Calculated properties

Q: What does r2SCAN-D4//ωB97X-D3(BJ) give for the gas-phase dissociative ionization e⁻ + SiMe(OH) → Si(OH) + CH3⁺ + 2 e⁻ (remark: not checked against measurements)?
A: The 0 K thermochemical threshold energy is 13.09 eV.

Task: estimate the CCSD(T)//ωB97X-D3(BJ) result for TaO⁺ formation from gas-phase TaOCl (e⁻ + TaOCl → TaO⁺ + Cl + 2e⁻) (remark: not checked against measurements; a ground state's spin is unsure; lacks the spin-orbit correction).
Answer: 0 K thermochemical threshold energy 12.34 eV

Q: What does PBE0-D3(BJ)//ωB97X-D3(BJ) give for the dissociative attachment process e + SiCl₃ → Cl + SiCl₂⁻ in the gas phase (remark: not checked against measurements)?
A: The 0 K thermochemical threshold energy is 1.69 eV.

Q: What does B2GP-PLYP-D3(BJ)//ωB97X-D3(BJ) give for the gas-phase dissociative ionization e⁻ + i-C3F7OCH3 → i-C3F7⁺ + OCH3 + 2 e⁻ (parent molecule: heptafluoroisopropyl methyl ether) (remark: this method's mean absolute error is over its lab check's limit)?
A: The 0 K thermochemical threshold energy is 13.89 eV.